Calculated properties

With r2SCAN+rVV10, we obtain for the reaction RuO4 → RuO3* + O* at a full inhibitor layer of benzenethiol (bound by PhSH → C6H5S* + ½ H2; 1.9 per nm²) on clean (0001) facet of Ru (1.57 nm² supercell) (remark: not checked against measurements; an unconfirmed saddle; the inhibitors move aside, over an unknown barrier) an apparent activation energy relative to the separated reactants of -3.92 eV and an E_TS(inhibited) − E_TS(uninhibited), each at its best site of 1.34 eV. With transition-state theory on rev-vdW-DF2//r2SCAN+rVV10 (no better than guessing on published processes), we obtain for the initial uptake of Mo(CO)6 with no inhibitor on W(110), with half a layer of O in threefold hollows (2×1) versus amorphous SiO2 with 4.1 OH per nm² (precursor at 10 Pa) (remark: this method missed its lab check on sticking probabilities; first steps on ideal surfaces, not a film's selectivity; one patch of a glass that a learned potential made; the limits are for a further step that takes 1 s or no time; the slab has a lower form; this approach missed its lab check on selectivity) a lower-bound estimate of lg[R(O-covered W)/R(SiO₂)], T = 150 °C of 3.9, a lower-bound estimate of lg[R(O-covered W)/R(SiO₂)], T = 250 °C of 0.4, a lower-bound estimate of lg[R(O-covered W)/R(SiO₂)], T = 350 °C of -1.9, an upper-bound estimate of lg[R(O-covered W)/R(SiO₂)], T = 150 °C of 9.8, an upper-bound estimate of lg[R(O-covered W)/R(SiO₂)], T = 250 °C of 7.5 and an upper-bound estimate of lg[R(O-covered W)/R(SiO₂)], T = 350 °C of 6.0. Calculations on the reaction [C2H2N3]* + HfCp(NMe2)3 → NMe2* + [C2H2N3]Hf(C5H5)(NMe2)2* (HfCp(NMe2)3 = (cyclopentadienyl)tris(dimethylamido)hafnium) at a full inhibitor layer of 1,2,4-triazole (bound by triazole + OH* → C2H2N3* + H2O; 4.2 per nm²) on a-HfO₂ with a surface OH coverage of 6.7 per nm² (lateral cell area 1.19 nm², under 10 Pa of gas) with transition-state theory on optB88-vdW//r2SCAN+rVV10 (remark: not checked against measurements; an unconfirmed saddle; one patch of a glass that a learned potential made; with estimated vibrations) yield an Arrhenius activation energy E_a with the adsorbed state as initial state, T = 250 °C of 1.99 eV, a log10 of the forward rate constant from the adsorbed state (s⁻¹) at 250 °C of -6.0, a log10(k_rev/s⁻¹) at 250 °C of -1.8 and a log10 of forward reaction events per site per second at 250 °C, disregarding the reverse reaction of -15.5. With transition-state theory on r2SCAN+rVV10, we obtain for the reaction [C8H17O3P]H* + Ru(EtCp)2 → [C8H17O3P]Ru(EtCp)* + EtCpH (Ru(EtCp)2 = bis(ethylcyclopentadienyl)ruthenium) at a full inhibitor layer of octylphosphonic acid (bound by OctPO3H2 → PC8H18O3* + ½ H2; 5.0 per nm²) on pristine TiN(100) (lateral cell area 1.78 nm², under 10 Pa of gas) (remark: not checked against measurements; from a constrained structure, not a true saddle; its electronic state is in doubt; with estimated vibrations) a base-10 logarithm of the Arrhenius A factor for reaction from the adsorbed precursor state in s⁻¹ at 250 °C of 13.5 and a log10 of the forward rate constant from the adsorbed state (s⁻¹) at 250 °C of -64.8.